{"compound": "trigonal SrPdTeO₆", "space_group": "P312, no. 149", "method": "r2SCAN", "pressure derivative of the band gap [meV/GPa]": 19.0, "calculated hydrostatic deformation potential of the gap (dE_g/dlnV) [eV]": -1.86, "calculated V(∂E_g^dir/∂V) [eV]": -2.05, "bulk modulus under hydrostatic loading [GPa]": 97.7}
{"compound": "tetragonal Ag₂BiSbSe₄", "space_group": "I4̄m2, no. 119", "method": "r2SCAN", "barycentre of the filled part of the Sb 5s band referenced to the Fermi energy [eV]": -9.02, "Sb 5p electron count per atom (filled states)": 2.5, "Se 4p electron count per atom (filled states)": 4.6, "barycentre of the filled part of the Se 4p band referenced to the Fermi energy [eV]": -3.21}
{"compound": "triclinic OsC₆N₄H₈Cl₄", "space_group": "P1̄, no. 2", "method": "r2SCAN+rVV10", "elastic stiffness constant C24 [GPa]": -0.9, "elastic stiffness constant C25 [GPa]": 0.3, "elastic stiffness constant C26 [GPa]": 0.3, "elastic stiffness constant C34 [GPa]": 4.1, "elastic stiffness constant C35 [GPa]": 7.2, "elastic stiffness constant C36 [GPa]": -2.6}
{"compound": "orthorhombic Sc₂TiRh₃", "space_group": "Cmmm, no. 65", "method": "r2SCAN", "shear modulus G [GPa]": 26.5, "tensile modulus [GPa]": 75.3, "ν": 0.42, "crystallographic density D_x [g cm⁻³]": 7.73, "bulk modulus under hydrostatic loading [GPa]": 158, "elastic anisotropy (universal index)": 21}
{"compound": "Ba3Au2Zn2", "space_group": "Immm", "method": "r2SCAN", "elastic stiffness constant C11 [GPa]": 43.1, "elastic stiffness constant C12 [GPa]": 26.6, "elastic stiffness constant C13 [GPa]": 23.9, "elastic stiffness constant C22 [GPa]": 52.5, "elastic stiffness constant C23 [GPa]": 26.1, "elastic stiffness constant C33 [GPa]": 31.7}
{"compound": "triclinic C₁₀H₈CoN₆O₄S₂", "space_group": "P1̄, no. 2", "method": "r2SCAN+rVV10", "total magnetic moment per atom [μB/atom]": 0.0}
{"compound": "La4Rh3Cu", "space_group": "Pmm2", "method": "r2SCAN", "Re(ε) at 633 nm": 0.76, "imaginary permittivity ε″ at 633 nm": 24}
{"compound": "monoclinic Ce₂Br₅", "space_group": "P2₁/m, no. 11", "method": "r2SCAN+U", "avg. Bader vol. (Ce) [Å³]": 22.8, "avg. Bader vol. (Br) [Å³]": 35.8}
{"compound": "orthorhombic TiNi₅Pt₆", "space_group": "Cmmm, no. 65", "method": "r2SCAN", "density of states at the Fermi level [per eV per atom]": 0.80}
{"compound": "orthorhombic ScZrPt₂", "space_group": "Amm2, no. 38", "method": "r2SCAN", "density of states at the Fermi level [per eV per atom]": 0.59}
{"compound": "hexagonal Sr₃N", "space_group": "P6₃/mcm, no. 193", "method": "r2SCAN+rVV10", "shear modulus G [GPa]": 10.0, "tensile modulus [GPa]": 25.7, "ν": 0.29, "crystallographic density D_x [g cm⁻³]": 3.11, "bulk modulus under hydrostatic loading [GPa]": 19.1, "elastic anisotropy (universal index)": 4.1}
{"compound": "monoclinic TaNbW", "space_group": "C2/m, no. 12", "method": "r2SCAN", "Re(ε) at 633 nm": -0.32, "imaginary permittivity ε″ at 633 nm": 22}
{"compound": "monoclinic KLi₂Sc₃S₆", "space_group": "C2/m, no. 12", "method": "r2SCAN shifted to the HSE06 gap", "optical absorption edge at 1 μm⁻¹ (direct transitions only) [eV]": 3.51, "calculated E_onset − E_g [eV]": 0.83, "optical absorption edge at 10 μm⁻¹ (direct transitions only) [eV]": 3.62, "α_dir(589 nm) [per μm]": 0.00, "η_max of an ideal 0.5 μm thick solar cell (direct transitions only) [%]": 1.4}
{"compound": "Ba3CoSn2O9", "space_group": "P-3m1", "method": "r2SCAN+U", "electron band mass [m_0]": 4.50}
{"compound": "monoclinic Ag₆InAl₂", "space_group": "C2/c, no. 15", "method": "r2SCAN", "mean Bader effective charge Q_B of Ag [e]": -0.43, "mean Bader effective charge Q_B of In [e]": 0.38, "mean Bader effective charge Q_B of Al [e]": 1.10}
{"compound": "trigonal LaScZn₂In₂", "space_group": "P3m1, no. 156", "method": "r2SCAN", "Re(ε) at 633 nm": -3.0, "imaginary permittivity ε″ at 633 nm": 21}